DFT results

Q: What does LDA give for BaLaTe$_{2}$ [R3m, No. 160]?
A: The N(E) within ~0.4 eV of E$_{F}$ is 0.539 states/eV per atom.

Q: What does LDA give for Ge$_{2}$Te$_{3}$ (11$\bar{2}$0) [R$\bar{3}$m, No. 166] (slab thickness = 4.1 Å)?
A: The calculated bandgap is 0.00 eV.